Computed values

When rhombohedral F6 Mn1 Ni1 (R-3, #148) is calculated with r2SCAN+U, the formation energy is -2.46 eV per atom.

When SrWN3 (P1) is calculated with r2SCAN+rVV10, the formation energy is -0.88 eV per atom.

We ran optB86b-vdW on hexagonal GeSb4Te7 and found that its formation energy is -0.12 eV per atom. In experiments on GeSb4Te7 (P-3m1), the formation enthalpy is -135.32 kJ/mol (layered tetradymite-like, 298 K, silver-saturated, extrapolated from 455-505 K, EMF of galvanic cells).

We ran r2SCANh on triclinic Cu1 O6 V2 (P-1, #2) and found that its formation energy is -2.15 eV per atom.

We ran r2SCAN+rVV10 on tetragonal Bi1 Te2 Th3 (P4/mmm, #123) and found that its formation energy is -1.09 eV per atom.

We ran r2SCAN+U on monoclinic Fe5 O7 (Cm, #8) and found that its formation energy is -1.54 eV per atom.

We ran r²SCAN on cubic Co7 Ge6 Ti4 (Im-3m, #229) and found that its formation energy is -0.43 eV per atom.

When Mn2Fe (I4/mmm) is calculated with r²SCAN, the formation energy is 0.05 eV per atom.

When monoclinic F6 Li1 Rb1 Ti1 (P21/c, #14) is calculated with r²SCAN, the formation energy is -3.52 eV per atom.

We ran optB86b-vdW on orthorhombic Ge1 Te4 Zr1 (Cmc21, #36) and found that its formation energy is -0.52 eV per atom.

When tetragonal Be1 Ge1 Te4 Tl2 (I-42m, #121) is calculated with r2SCAN+rVV10, the formation energy is -0.28 eV per atom.

We ran r2SCAN+rVV10 on Sc3SbSe2 (C2/c) and found that its formation energy is -1.59 eV per atom.